Simulation summary

formula; case; method; remark; result
reaction Ru(Cp)* → Ru(cyclo[CCHCHCHCH])* + H* on Ru(0001) precovered with 3.9 N per nm²; in-plane cell area 1.02 nm²; rev-vdW-DF2; "the layer rearranges into a higher form than its reference, and a lower one may exist; the search may have missed a lower arrangement of the layer"; "d(C–H) at the transition state for the bond being cleaved 1.51 Å; imaginary frequency of the transition state (magnitude, rigid slab) 866 cm^-1; transition-state net Bader charge of the adsorbate 0.28 e; zero-point energy correction to the forward activation energy -0.18 eV"
reaction Rh(C2H4)2(Cp)* + O* → Rh(cyclo[CCHCHCHCH])(C2H4)2* + OH* on Rh(111); -; rev-vdW-DF2; -; "d(C–H) at the transition state for the bond being cleaved 1.43 Å; H-O separation at the saddle point for the nascent bond 1.23 Å; imaginary frequency of the transition state (magnitude, rigid slab) 1463 cm^-1; transition-state net Bader charge of the adsorbate -0.60 e; zero-point energy correction to the forward activation energy -0.15 eV"
the reaction CCHCHCHO* → CCHCCHO* + H* on Mo(321); -; rev-vdW-DF2; -; "d(C–H) at the transition state for the bond being cleaved 1.67 Å; imaginary frequency of the transition state (magnitude, rigid slab) 922 cm^-1; transition-state net Bader charge of the adsorbate -2.16 e; zero-point energy correction to the forward activation energy -0.15 eV"
elementary step CH2NCH* + * → CHNCH* + H* on Ir(111); -; rev-vdW-DF2; -; "d(C–H) at the transition state for the bond being cleaved 1.47 Å; imaginary frequency of the transition state (magnitude, rigid slab) 630 cm^-1; transition-state net Bader charge of the adsorbate -0.20 e; zero-point energy correction to the forward activation energy -0.15 eV"